* ordered Cd2SnSe0.5S3.5 (Pm, no. 6): optPBE-vdW effective mass of electrons 0.21 mₑ
* CsRbIn2As2O (Cm): vdW-DF3-opt2 effective mass of electrons 0.14 mₑ
* BaBrPSr (R3m, no. 160): r2SCAN effective mass of electrons 0.48 mₑ
* AlNbO4 (C2/c, no. 15): r2SCAN (remark: doubtful) effective mass of electrons 4.51 mₑ
* Ba2CN2I2 (C2/m): HSE06 (remark: doubtful) effective mass of electrons 0.78 mₑ
* Zr2I2BrCl (P1): rVV10 (remark: doubtful) effective mass of electrons 0.86 mₑ
* PdPtS4 (C2/m, no. 12): OFR2 (remark: doubtful) effective mass of electrons 0.54 mₑ
* ordered Ba0.5Sr0.25Ca0.25O (P4/mmm, no. 123): HSE12 effective mass of electrons 0.51 mₑ
* AlO2Rb (I-42d, no. 122): r2SCAN effective mass of electrons 0.39 mₑ
* InGa2Al3Sb4P2 (P1): r2SCAN effective mass of electrons 0.10 mₑ
* AlMg2NaSe4 (I-42m, no. 121): HSE06 effective mass of electrons 0.22 mₑ
* ordered W0.4Mo0.6S0.4Se1.6 (Cm, no. 8), atomically thin sheet, 1 monolayer: HSE06+D3(BJ) effective mass of electrons 0.41 mₑ
* MgP2Zn2 (P-3m1, no. 164): TASK effective mass of electrons 0.30 mₑ
* ordered Mg0.5Cd0.5S (Cm, no. 8): vdW-DF-cx effective mass of electrons 0.20 mₑ
* LuScS2Br2 (Pmm2), sheet, 1 layer: r2SCAN+D3(BJ) effective mass of electrons 1.00 mₑ
* ordered Ba0.5Sr0.5RuTeO6 (C2, no. 5): r2SCAN (remark: doubtful) effective mass of electrons 3.53 mₑ